First-principles data

Calculations on half-Heusler LuPtBi [F4̄3m, cubic] with LAK (remark: doubtful) yield a density of states within about 0.2 eV of the Fermi level of 0.061 states/eV per atom.
With SevenNet-0 (machine-learned potential), we obtain for RuCo₂Cu [Cm, monoclinic] (under biaxial strain of -1.5% in the (100) plane) an energy relative to the unstrained cell of 5.076 meV/atom and a mean in-plane stress, positive in tension of -4.763 GPa.
Calculations on GeSi₃ [R3m, rhombohedral] (under an applied pressure of 4 GPa) with Tersoff (force field) yield a lowest optical phonon at the zone centre (negative if imaginary) of 143.4 cm⁻¹.
In the lab, GeTe (R3m) shows a hole mass of 0.3 m_e (2e+20 carriers per cm³, density-of-states). Calculations on GeTe [P63/mmc] (on the lattice of SnTe) with GGA-PBEsol (remark: doubtful) yield a hole mass (harmonic mean over directions) of 0.152 m_e.